Compound, Symmetry, Case, Theory, Remark, Result
tetragonal ordered Si₀.₅Sn₀.₅, "I4̄, No. 82", +0.8% biaxial strain in the (001) plane, SevenNet-l3i5 (machine-learned potential), -, "energy relative to the unstrained cell 0.847 meV/atom; mean in-plane stress, positive in tension 0.615 GPa"
K2LiScBr6, I4/m, +1.5% biaxial strain in the (001) plane, WC, -, "energy relative to the unstrained cell 1.097 meV/atom; mean in-plane stress, positive in tension 0.430 GPa"
orthorhombic VPd₅, "Cmmm, No. 65", -0.8% biaxial strain in the (100) plane, PET-OMat-S (machine-learned potential), -, "energy relative to the unstrained cell 1.230 meV/atom; mean in-plane stress, positive in tension -1.689 GPa"
Ga2Se2Te, I41md, -1.5% biaxial strain in the (001) plane, MACE-MPA-0 (machine-learned potential), -, "energy relative to the unstrained cell 2.433 meV/atom; mean in-plane stress, positive in tension -0.891 GPa"
rhombohedral In₆GaN₇, "R3, No. 146", -1.2% uniaxial strain along [1-100], PET-OMat-S (machine-learned potential), -, "energy relative to the unstrained cell 1.172 meV/atom; uniaxial stress, positive in tension -2.008 GPa"
tetragonal Ba₆SiGeO₂, "I4̄2m, No. 121", -1.5% uniaxial strain along [110], DFT (PBEsol), -, "energy relative to the unstrained cell 1.326 meV/atom; uniaxial stress, positive in tension -0.893 GPa"
cubic WO₃, "Pm3̄m, No. 221", +1.5% shear strain between [110] and [001], PET-OMat-S (machine-learned potential), -, energy relative to the unstrained cell 0.692 meV/atom; shear stress 1.027 GPa
rhombohedral Sc₂SbSe, "R3̄m, No. 166", -3.6% biaxial strain in the (11-20) plane, MACE-MPA-0 (machine-learned potential), -, "energy relative to the unstrained cell 25.73 meV/atom; mean in-plane stress, positive in tension -5.300 GPa"
Ti4CoCu3, I4mm, -0.8% biaxial strain in the (001) plane, EAM (force field), -, "energy relative to the unstrained cell 0.395 meV/atom; mean in-plane stress, positive in tension -0.537 GPa"
tetragonal LaAg₂O₄, "I4₁/a, No. 88", +0.75% biaxial strain in the (001) plane, r2SCAN meta-GGA, -, "energy relative to the unstrained cell 0.693 meV/atom; mean in-plane stress, positive in tension 1.319 GPa"
rhombohedral TlCrF₆, "R3̄, No. 148", +0.75% biaxial strain in the (0001) plane, SevenNet-0 (machine-learned potential), -, "energy relative to the unstrained cell 0.094 meV/atom; mean in-plane stress, positive in tension 0.131 GPa"
Ag6AsPO8, R3, -4.5% biaxial strain in the (10-10) plane, HSE06 hybrid DFT, doubtful, "energy relative to the unstrained cell 10.79 meV/atom; mean in-plane stress, positive in tension -2.154 GPa"
triclinic HgGaCl₄, "P1̄, No. 2", +1.2% uniaxial strain along [100], rev-vdW-DF2, -, "energy relative to the unstrained cell 0.082 meV/atom; uniaxial stress, positive in tension 0.202 GPa"
C15 EuRh₂, -, -2.4% biaxial strain in the (001) plane, MACE-MPA-0 (machine-learned potential), -, "energy relative to the unstrained cell 11.41 meV/atom; mean in-plane stress, positive in tension -4.259 GPa"
Sn2Si5C, I-4, +1.2% biaxial strain in the (001) plane, vdW-DF-cx, -, "energy relative to the unstrained cell 2.431 meV/atom; mean in-plane stress, positive in tension 1.556 GPa"
K2Ga2As3, P21/c, +2.25% uniaxial strain along [100], PET-OMAD-S (machine-learned potential), -, "energy relative to the unstrained cell 2.291 meV/atom; uniaxial stress, positive in tension 1.250 GPa"
tetragonal W₂Ir₄CuNi, "P4/nmm, No. 129", +3% biaxial strain in the (001) plane, r2SCAN meta-GGA, doubtful, energy relative to the unstrained cell 27.20 meV/atom
trigonal Ir₇RhNi₂, "P3m1, No. 156", -1.5% uniaxial strain along [0001], MACE-MPA-0 (machine-learned potential), -, "energy relative to the unstrained cell 3.350 meV/atom; uniaxial stress, positive in tension -5.215 GPa"
monoclinic CuAuBi₂Te₆, "Cm, No. 8", +0.8% uniaxial strain along [001], DFT (PBEsol), -, "energy relative to the unstrained cell 0.259 meV/atom; uniaxial stress, positive in tension 0.326 GPa"
orthorhombic Co₆Sn₅Al, "Cmmm, No. 65", +3.6% biaxial strain in the (010) plane, MACE-MPA-0 (machine-learned potential), -, "energy relative to the unstrained cell 11.66 meV/atom; mean in-plane stress, positive in tension 2.748 GPa"
CsAs4N3O6, P6/mmm, +5.4% shear strain between [1-100] and [11-20], PET-OMat-S (machine-learned potential), -, energy relative to the unstrained cell 5.569 meV/atom; shear stress 1.706 GPa
PtS, P42/mmc, "+1.5% biaxial strain in the (001) plane, other dimensions held", rSCAN, -, "energy relative to the unstrained cell 6.645 meV/atom; mean in-plane stress, positive in tension 3.835 GPa"
orthorhombic MnFeCo₃Ni₃, "Cccm, No. 66", "+2% biaxial strain in the (001) plane, other dimensions held", MEAM (force field), -, "energy relative to the unstrained cell 11.54 meV/atom; mean in-plane stress, positive in tension 7.834 GPa"
Co4Ag3, R-3m, -0.75% uniaxial strain along [11-20], EAM (force field), -, "energy relative to the unstrained cell 0.357 meV/atom; uniaxial stress, positive in tension -1.105 GPa"
cubic Rb₂HgF₆, "Fm3̄m, No. 225", +1.6% uniaxial strain along [001], r2SCAN meta-GGA, -, "energy relative to the unstrained cell -0.125 meV/atom; uniaxial stress, positive in tension -0.064 GPa"
Ag, Im-3m, +3.6% uniaxial strain along [001], EAM (force field), -, "energy relative to the unstrained cell -1.111 meV/atom; uniaxial stress, positive in tension -0.647 GPa"
Pb6SSeTe4, Cm, -2% biaxial strain in the (100) plane, GFN1-xTB (tight binding), -, "energy relative to the unstrained cell 16.50 meV/atom; mean in-plane stress, positive in tension -5.162 GPa"
niccolite (NiAs), -, +0.75% biaxial strain in the (0001) plane, CHGNet 0.3.0 (machine-learned potential), -, "energy relative to the unstrained cell 0.833 meV/atom; mean in-plane stress, positive in tension 1.214 GPa"
Mn2FeCoNi2, P3m1, +4.5% shear strain between [11-20] and [1-100], SevenNet-l3i5 (machine-learned potential), -, energy relative to the unstrained cell 7.604 meV/atom; shear stress 4.683 GPa
orthorhombic ordered Ga₀.₅Al₀.₅Bi, "Pmm2, No. 25", +1.5% biaxial strain in the (001) plane, DFT (PBEsol), doubtful, energy relative to the unstrained cell 2.597 meV/atom
Pb4SnS3Se2, I4/mmm, +2% uniaxial strain along [110], N12, -, "energy relative to the unstrained cell 3.574 meV/atom; uniaxial stress, positive in tension 2.179 GPa"
tetragonal CaLaZn, "I4mm, No. 107", +0.8% uniaxial strain along [100], MACE-MPA-0 (machine-learned potential), -, "energy relative to the unstrained cell 0.268 meV/atom; uniaxial stress, positive in tension 0.342 GPa"